Computed values

crystal; space group; case; functional; electronic DOS in a window of about ±0.4 eV centered on the Fermi energy [states/eV per atom]; spin polarization P close to the Fermi level [%]; net spin magnetisation per cell [μB]; maximum site-projected spin moment [μB]
Co4Pt3Pd; Cmmm; nickel substituting for platinum (next to 8 Co, 2 Pd and 2 Pt), 16.7% Ni substitution; TPSS; 1.066; -63.87; 18.07; 1.855